At the r2SCAN level, Ir3Ge2 (Cmcm) shows a net spin moment of 0.00 μB per atom.
According to HSE06, KAs (P212121) has a calculated smallest direct gap of 1.37 eV.
At the r2SCAN+rVV10 level, tetragonal Rb<sub>2</sub>MgBr<sub>4</sub> (I4/mmm) shows a rigidity modulus of 9 GPa and an E-modulus of 24 GPa.
At the r2SCAN+U+rVV10 level, the (100) surface of Na2Ni3O5 (P-1) (remark: may be polar) shows an E<sub>surf</sub> of 1.46 J/m^2.
At the r2SCAN level, a (110)-oriented surface of orthorhombic NaLuCl<sub>4</sub> (Pbcn) shows an E<sub>vac</sub> − E<sub>VBM</sub> of 7.93 eV.
At the PBEsol with ACBN0's U's level, monoclinic AlHF<sub>2</sub> (C2/c) shows a ⟨U_p⟩ (ACBN0, most electronegative anion) of 12.60 eV.
According to PBEsol+U+V (U and V by linear response), triclinic Lu<sub>3</sub>CuO<sub>6</sub> (P-1) (element: Cu) has a maximum local magnetic moment (PBEsol+U+V) of 0.00 μ_B.
At the r2SCAN level, monoclinic VP<sub>4</sub> (C2/c) shows a maximum local moment m<sub>max</sub> of 1.62 μ_B, a μ<sub>0M</sub> of 0.00 T and a ferromagnetic stabilization energy relative to the lowest competing magnetic order of -145 meV per magnetic atom.